When the etch step (*O)SiF3 + CF3(g) → *OCF3 + SiF3(g) (CF3• breaking the last Si-O back bond, from the O side; once the site has reacted with 1 HF) on am-SiO2 with 4.1 F per nm² of surface (initial bond lengths at one Si site: Si–F 1.56, 1.56, 1.57 Å, Si–O 1.60 Å, cell area 1.45 nm²) is calculated with transition-state theory on RPBE//r2SCAN+rVV10 (remark: r2SCAN+rVV10 missed its lab check on barriers; one patch of a glass that a learned potential made; one site of one small amorphous model; semilocal DFT tends to lower or remove radicals' barriers; the surface is metastable, as it has a lower form), the common logarithm of the reaction frequency per free site in s⁻¹ at 25 °C, gas supplied at 1 Torr is -41.7, the common logarithm of the reaction frequency per free site in s⁻¹ at 250 °C, gas supplied at 1 Torr is -23.1 and the common logarithm of the reaction frequency per free site in s⁻¹ at 600 °C, gas supplied at 1 Torr is -13.1.